DFT results

VSi17N24 (Pm)
functional: r²SCAN
average volume per atom: 10.5 Å³/atom

TlGaSe2 (thallium gallium diselenide) (Cc, #9)
functional: r²SCAN+rVV10
G: 9 GPa
Young's modulus E: 26 GPa